At the PBE0-D3(BJ)//ωB97X-D3(BJ) level, the gas-phase dissociative electron attachment e⁻ + iBu → CH3CH(CH)CH3⁻ + H (parent molecule: isobutyl radical) (remark: not checked against measurements) shows a thermochemical threshold energy at 0 K of 4.01 eV.

According to CCSD(T)//ωB97X-D3(BJ), the gas-phase dissociative ionization e⁻ + InMe2(NH2) → InMe(NH2) + CH3⁺ + 2 e⁻ (remark: not checked against measurements) has a thermochemical threshold energy at 0 K of 12.55 eV.

According to B2GP-PLYP-D3(BJ)//ωB97X-D3(BJ), the gas-phase dissociative ionization e⁻ + AlMe2(CH2tBu) → AlMe2⁺ + CH2tBu + 2 e⁻ (remark: not checked against measurements) has a thermochemical threshold energy at 0 K of 9.42 eV.

According to CCSD(T)//ωB97X-D3(BJ), the gas-phase ion-pair formation e⁻ + SiCl2(OiPr) → SiCl(OiPr)⁺ + Cl⁻ + e⁻ (remark: not checked against measurements) has a thermochemical threshold energy at 0 K of 8.04 eV.

At the r2SCAN-D4//ωB97X-D3(BJ) level, the gas-phase dissociative electron attachment e⁻ + SnMe3(NEt2) → SnMe3 + NEt2⁻ (remark: not checked against measurements) shows a thermochemical threshold energy at 0 K of 1.79 eV.

According to PBE0-D3(BJ)//ωB97X-D3(BJ), the reaction TiClI(g) + e⁻ → TiCl⁻(g) + I(g) (remark: not checked against measurements) has a thermochemical threshold energy at 0 K of 2.59 eV.

At the r2SCAN-D4//ωB97X-D3(BJ) level, the gas-phase electron-impact dissociative ionization PFBr2 + e⁻ → F⁺ + PBr2 + 2e⁻ (remark: not checked against measurements) shows a thermochemical threshold energy at 0 K of 22.33 eV.

At the PBE0-D3(BJ)//ωB97X-D3(BJ) level, the gas-phase dissociative electron attachment e⁻ + AlBr3(NCMe) → AlBr3⁻ + MeCN (NCMe: acetonitrile) (remark: not checked against measurements) shows a thermochemical threshold energy at 0 K of -0.41 eV.

At the ωB97M-V//ωB97X-D3(BJ) level, the gas-phase dissociative electron attachment e⁻ + Zn(CH2tBu)Cl → Zn(CH2tBu)⁻ + Cl (remark: not checked against measurements) shows a thermochemical threshold energy at 0 K of 3.85 eV.

At the r2SCAN-D4//ωB97X-D3(BJ) level, the gas-phase dissociative electron attachment e⁻ + NEtMe → MeN=CH2 + CH3⁻ (parent molecule: ethylmethylaminyl radical) (remark: not checked against measurements) shows a thermochemical threshold energy at 0 K of 1.19 eV.

According to r2SCAN-D4//ωB97X-D3(BJ), the gas-phase dissociative ionization e⁻ + AlH2(SiMe3) → AlH2⁺ + SiMe3 + 2 e⁻ (remark: not checked against measurements) has a thermochemical threshold energy at 0 K of 9.96 eV.

At the r2SCAN-D4//ωB97X-D3(BJ) level, the gas-phase electron-impact dissociative ionization ZrF4(C2H4) + e⁻ → F⁺ + ZrF3(C2H4) + 2e⁻ (remark: not checked against measurements) shows a thermochemical threshold energy at 0 K of 23.37 eV.

According to B2GP-PLYP-D3(BJ)//ωB97X-D3(BJ), the gas-phase dissociative electron attachment e⁻ + MoHF5 → MoHF4⁻ + F (remark: not checked against measurements) has a thermochemical threshold energy at 0 K of 0.25 eV.

At the PBE0-D3(BJ)//ωB97X-D3(BJ) level, the gas-phase dissociative electron attachment e⁻ + Sn(CH2tBu)Cl3 → SnCl3⁻ + CH2tBu (remark: not checked against measurements) shows a thermochemical threshold energy at 0 K of -1.21 eV.

At the B2GP-PLYP-D3(BJ)//ωB97X-D3(BJ) level, the gas-phase dissociative electron attachment e⁻ + SiH2(NHMe2) → SiH(NHMe2)⁻ (as loosely held pieces) + H (remark: not checked against measurements) shows a thermochemical threshold energy at 0 K of 3.13 eV.

At the B2GP-PLYP-D3(BJ)//ωB97X-D3(BJ) level, the gas-phase dissociative ionization e⁻ + Rh(acac)(C4H6) → Rh(acac) + 1,3-C4H6⁺ + 2 e⁻ (acac: acetylacetonato, ligand: butadiene) (remark: not checked against measurements; a ground state's spin is unsure) shows a thermochemical threshold energy at 0 K of 12.34 eV.

At the ωB97M-V//ωB97X-D3(BJ) level, the gas-phase dissociative ionization e⁻ + TaH2Cl → TaH2⁺ + Cl + 2 e⁻ (remark: not checked against measurements) shows a thermochemical threshold energy at 0 K of 12.61 eV.

At the r2SCAN-D4//ωB97X-D3(BJ) level, the reaction SeBr3(g) + e⁻ → SeBr2⁻(g) + Br(g) (remark: not checked against measurements) shows a thermochemical threshold energy at 0 K of -1.54 eV.

According to B2GP-PLYP-D3(BJ)//ωB97X-D3(BJ), CoF⁻ formation from gaseous CoF(CO) by electron-induced dipolar dissociation with loss of CO⁺ (remark: not checked against measurements) has a thermochemical threshold energy at 0 K of 14.98 eV.

According to r2SCAN-D4//ωB97X-D3(BJ), the gas-phase ion-pair formation e⁻ + HfEt(NMe2) → HfEt⁺ (rearranged) + NMe2⁻ + e⁻ (remark: not checked against measurements; the spin-orbit correction may lower a closed shell slightly too much) has a thermochemical threshold energy at 0 K of 9.64 eV.

According to B2GP-PLYP-D3(BJ)//ωB97X-D3(BJ), the gas-phase DEA reaction GeClBr2 + e⁻ → GeClBr + Br⁻ (remark: not checked against measurements) has a thermochemical threshold energy at 0 K of -1.79 eV.

At the B2GP-PLYP-D3(BJ)//ωB97X-D3(BJ) level, the gas-phase ion-pair dissociation e⁻ + ZnCl2(OH2) → ZnCl(OH2)⁺ + Cl⁻ + e⁻ (remark: not checked against measurements) shows a thermochemical threshold energy at 0 K of 7.72 eV.

At the ωB97M-V//ωB97X-D3(BJ) level, the gas-phase dissociative electron attachment e⁻ + ZrCl4(OMe2) → ZrCl4⁻ + Me2O (remark: not checked against measurements) shows a thermochemical threshold energy at 0 K of -0.93 eV.

According to r2SCAN-D4//ωB97X-D3(BJ), the gas-phase dissociative ionization e⁻ + TaO(OMe)3 → TaO(OMe)2⁺ + OCH3 + 2 e⁻ (remark: not checked against measurements) has a thermochemical threshold energy at 0 K of 11.99 eV.

At the ωB97M-V//ωB97X-D3(BJ) level, the gas-phase dissociative electron attachment e⁻ + VCl3(OEt) → VCl3 + OEt⁻ (remark: not checked against measurements) shows a thermochemical threshold energy at 0 K of 1.53 eV.

According to ωB97M-V//ωB97X-D3(BJ), the gas-phase ion-pair formation e⁻ + GeH2(PMe3) → GeH(PMe3)⁺ + H⁻ + e⁻ (remark: not checked against measurements) has a thermochemical threshold energy at 0 K of 8.24 eV.

According to PBE0-D3(BJ)//ωB97X-D3(BJ), dissociative ionization of gaseous MoBr(CO) by electron impact to give MoBr + CO⁺ + 2 e⁻ (remark: not checked against measurements) has a thermochemical threshold energy at 0 K of 15.52 eV.

At the PBE0-D3(BJ)//ωB97X-D3(BJ) level, the process e⁻ + TaCl(OH) → TaCl + OH⁻ (dissociative attachment, gas phase) (remark: not checked against measurements; includes a large, rough spin-orbit shift; a ground state's spin is unsure) shows a thermochemical threshold energy at 0 K of 4.13 eV.

At the PBE0-D3(BJ)//ωB97X-D3(BJ) level, the gas-phase dissociative electron attachment e⁻ + GaMe3(OH2) → GaMe2(OH2) + CH3⁻ (remark: not checked against measurements) shows a thermochemical threshold energy at 0 K of 3.27 eV.

According to PBE0-D3(BJ)//ωB97X-D3(BJ), the gas-phase electron-impact dissociative ionization SbH2I + e⁻ → I⁺ + SbH2 + 2e⁻ (remark: not checked against measurements) has a thermochemical threshold energy at 0 K of 12.52 eV.

According to r2SCAN-D4//ωB97X-D3(BJ), the gas-phase dissociative electron attachment e⁻ + SnMe3(SiH3) → SnMe2(SiH3) + CH3⁻ (remark: not checked against measurements) has a thermochemical threshold energy at 0 K of 2.75 eV.

At the PBE0-D3(BJ)//ωB97X-D3(BJ) level, the gas-phase ion-pair formation e⁻ + RhOF → RhF⁺ + O⁻ + e⁻ (remark: not checked against measurements) shows a thermochemical threshold energy at 0 K of 11.81 eV.